Calculated properties

We ran r2SCAN on a C–vacancy defect pair (C_As–Vac_As) in cubic AlAs (charge +2, Cs symmetry, local vibrational mode: the 7th highest of 8, in a phonon gap) (remark: its lab check passed, but had no case like this; the structure may be metastable in r2SCAN) and found that its vibrational frequency in the harmonic approximation is 264 1/cm and its vibrational frequency in the harmonic approximation with the defect's C labelled as ¹³C rather than ¹²C is 263 1/cm.
We ran RPBE on a Ta–H defect pair (Ta_Mo–Hᵢ) in 2H-MoS₂ (2H polytype, at the measured lattice, charge 0, C2v symmetry, local vibrational mode: the highest of 4) and found that its vibrational frequency in the harmonic approximation is 1551 1/cm.
When N on O's site next to interstitial Zn in wurtzite ZnO (P63mc) (charge +1, C1 symmetry, further mode above the host's phonon bands: the highest of 2, largest on an O with 4 Zn as neighbours) is calculated with r2SCAN, the vibrational frequency in the harmonic approximation is 629 1/cm.
We ran PBEsol on the band of the bend of SH bonded to Ge (the lower in wavenumber of 2 such; one mode per cell) at the reacting site before the step S-H* + SiMe3(NMe2) → S-SiMe3* + HNMe2 on Ge(100)-(2×1):H,SH (one of each per dimer, SH at the same end of every dimer in a row) (1.3 nm² per periodic cell) and found that its vibrational frequency in the harmonic approximation is 663 1/cm.